Simulation summary

## tetragonal ZnHg4Se5 (space group I-4m2)
Stillinger-Weber (force field) results
stiffness matrix element C44: 22.69 GPa
isotropic Poisson ratio (VRH): 0.336
longitudinal acoustic velocity (polycrystalline average): 3.222 km/s
transverse wave speed cT in a polycrystalline solid: 1.600 km/s
ΘD (elastic): 178.2 K

## tetragonal AgCu2AlS4 (space group I-42m)
PET-OMat-S (machine-learned potential) results
stiffness matrix element C44: 21.70 GPa
isotropic Poisson ratio (VRH): 0.397

## Cs4Rb2PAs (space group P-6m2)
PET-OMAD-S (machine-learned potential) results
stiffness matrix element C44: 4.88 GPa
isotropic Poisson ratio (VRH): 0.296
longitudinal acoustic velocity (polycrystalline average): 2.137 km/s
transverse wave speed cT in a polycrystalline solid: 1.150 km/s
ΘD (elastic): 109.2 K

## tetragonal TiMoCN (space group P4mm)
MACE-MPA-0 (machine-learned potential) results
stiffness matrix element C44: 99.78 GPa
isotropic Poisson ratio (VRH): 0.297
longitudinal acoustic velocity (polycrystalline average): 8.293 km/s
transverse wave speed cT in a polycrystalline solid: 4.458 km/s
ΘD (elastic): 684.2 K

## cubic NiGaAl (space group F-43m)
PBEsol results
stiffness matrix element C44: 51.51 GPa
direction-averaged Drude plasma frequency: 8.208 eV
mean ρ0 × λ over crystal directions: 7.119 10⁻¹⁶ Ω m²
isotropic Poisson ratio (VRH): 0.324
longitudinal acoustic velocity (polycrystalline average): 5.676 km/s
transverse wave speed cT in a polycrystalline solid: 2.897 km/s

## rhombohedral Ca2NF (space group R-3m)
PET-OMAD-S (machine-learned potential) results
stiffness matrix element C44: 43.14 GPa
isotropic Poisson ratio (VRH): 0.192
longitudinal acoustic velocity (polycrystalline average): 6.586 km/s
transverse wave speed cT in a polycrystalline solid: 4.066 km/s
ΘD (elastic): 541.5 K

## tetragonal Zn3S2Te (space group I-4m2)
Stillinger-Weber (force field) results
stiffness matrix element C44: 26.63 GPa
isotropic Poisson ratio (VRH): 0.354
longitudinal acoustic velocity (polycrystalline average): 5.229 km/s
transverse wave speed cT in a polycrystalline solid: 2.484 km/s
ΘD (elastic): 293.4 K

## Ba2Pt3 (space group R-3m)
MACE-MPA-0 (machine-learned potential) results
stiffness matrix element C44: 23.09 GPa
isotropic Poisson ratio (VRH): 0.330
longitudinal acoustic velocity (polycrystalline average): 3.035 km/s
transverse wave speed cT in a polycrystalline solid: 1.530 km/s
ΘD (elastic): 166.1 K

## tetragonal AlB4N5 (space group I-4m2)
PET-MAD-S 1.6 (machine-learned potential) results
stiffness matrix element C44: 300.4 GPa
isotropic Poisson ratio (VRH): 0.165
empirically estimated Vickers hardness: 41.35 GPa
longitudinal acoustic velocity (polycrystalline average): 13.99 km/s
transverse wave speed cT in a polycrystalline solid: 8.863 km/s
ΘD (elastic): 1541 K

## rhombohedral In7AlSb8 (space group R3m)
PBEsol results
stiffness matrix element C44: 18.93 GPa
isotropic Poisson ratio (VRH): 0.291
empirically estimated Vickers hardness: 3.209 GPa
longitudinal acoustic velocity (polycrystalline average): 3.613 km/s
transverse wave speed cT in a polycrystalline solid: 1.962 km/s
ΘD (elastic): 201.3 K

## tetragonal AgNaCdSiS4 (space group I-4)
MACE-MPA-0 (machine-learned potential) results
stiffness matrix element C44: 14.38 GPa
isotropic Poisson ratio (VRH): 0.360
longitudinal acoustic velocity (polycrystalline average): 4.280 km/s
transverse wave speed cT in a polycrystalline solid: 1.999 km/s
ΘD (elastic): 232.4 K

## tetragonal InGaBi2 (space group I-42d)
PET-OMat-S (machine-learned potential) results
stiffness matrix element C44: 20.30 GPa
isotropic Poisson ratio (VRH): 0.297
longitudinal acoustic velocity (polycrystalline average): 2.786 km/s
transverse wave speed cT in a polycrystalline solid: 1.498 km/s
ΘD (elastic): 149.4 K

## tetragonal Sc2ZnGeN4 (space group I-4)
MACE-MPA-0 (machine-learned potential) results
stiffness matrix element C44: 65.20 GPa
isotropic Poisson ratio (VRH): 0.348
longitudinal acoustic velocity (polycrystalline average): 6.400 km/s
transverse wave speed cT in a polycrystalline solid: 3.090 km/s
ΘD (elastic): 438.0 K

## tetragonal CdZnO2 (space group P-4m2), on the lattice of MgZnO2
PBEsol results
remark: doubtful
stiffness matrix element C44: -279.4 GPa

## tetragonal ZnRh2Pt (space group I4/mmm)
MACE-MPA-0 (machine-learned potential) results
stiffness matrix element C44: 116.6 GPa
isotropic Poisson ratio (VRH): 0.332
longitudinal acoustic velocity (polycrystalline average): 4.896 km/s
transverse wave speed cT in a polycrystalline solid: 2.458 km/s
ΘD (elastic): 337.9 K

## Mo2Al (space group I4/mmm)
EAM (force field) results
remark: doubtful: it relaxed to a cell whose proportions differ from the given one's by over 8%
stiffness matrix element C44: 72.58 GPa
isotropic Poisson ratio (VRH): 0.309
longitudinal acoustic velocity (polycrystalline average): 5.707 km/s
transverse wave speed cT in a polycrystalline solid: 3.000 km/s
ΘD (elastic): 394.9 K

## Y3PdZn3Si2 (space group P-62m)
PET-OMat-S (machine-learned potential) results
stiffness matrix element C44: 67.70 GPa
isotropic Poisson ratio (VRH): 0.255
longitudinal acoustic velocity (polycrystalline average): 5.011 km/s
transverse wave speed cT in a polycrystalline solid: 2.873 km/s
ΘD (elastic): 353.6 K

## tetragonal YPd2P2 (space group P4/mmm)
PET-OMat-S (machine-learned potential) results
stiffness matrix element C44: 17.78 GPa
isotropic Poisson ratio (VRH): 0.376
longitudinal acoustic velocity (polycrystalline average): 4.738 km/s
transverse wave speed cT in a polycrystalline solid: 2.110 km/s
ΘD (elastic): 277.6 K

## BaMgAgGe2 (space group I-4m2)
PET-OMAD-S (machine-learned potential) results
stiffness matrix element C44: 44.63 GPa
isotropic Poisson ratio (VRH): 0.229
longitudinal acoustic velocity (polycrystalline average): 4.114 km/s
transverse wave speed cT in a polycrystalline solid: 2.440 km/s
ΘD (elastic): 283.4 K

## hexagonal InGaSb (space group P6_3/mmc)
SevenNet-l3i5 (machine-learned potential) results
stiffness matrix element C44: 3.01 GPa
highest Γ-point phonon frequency of the simulation cell: 95.22 cm⁻¹
isotropic Poisson ratio (VRH): 0.469
longitudinal acoustic velocity (polycrystalline average): 2.603 km/s
transverse wave speed cT in a polycrystalline solid: 0.634 km/s
ΘD (elastic): 72.77 K

## tetragonal TaSiAs (space group P4/nmm)
PET-OMAD-S (machine-learned potential) results
stiffness matrix element C44: 99.27 GPa
isotropic Poisson ratio (VRH): 0.256
longitudinal acoustic velocity (polycrystalline average): 5.393 km/s
transverse wave speed cT in a polycrystalline solid: 3.090 km/s
ΘD (elastic): 406.9 K

## tetragonal Al5As3Sb2 (space group I-4m2)
PET-OMAD-S+D3(BJ) (machine-learned potential) results
stiffness matrix element C44: 42.32 GPa
isotropic Poisson ratio (VRH): 0.289
empirically estimated Vickers hardness: 4.731 GPa
longitudinal acoustic velocity (polycrystalline average): 5.082 km/s
transverse wave speed cT in a polycrystalline solid: 2.768 km/s
ΘD (elastic): 316.5 K

## tetragonal TaPt6Al (space group P4/mmm)
PET-OMat-S (machine-learned potential) results
stiffness matrix element C44: 109.9 GPa
isotropic Poisson ratio (VRH): 0.328
longitudinal acoustic velocity (polycrystalline average): 4.405 km/s
transverse wave speed cT in a polycrystalline solid: 2.231 km/s
ΘD (elastic): 298.3 K

## trigonal GaAl2AsSb2 (space group P3m1)
PBEsol results
stiffness matrix element C44: 24.87 GPa
isotropic Poisson ratio (VRH): 0.274
empirically estimated Vickers hardness: 4.572 GPa
longitudinal acoustic velocity (polycrystalline average): 4.622 km/s
transverse wave speed cT in a polycrystalline solid: 2.579 km/s
ΘD (elastic): 285.4 K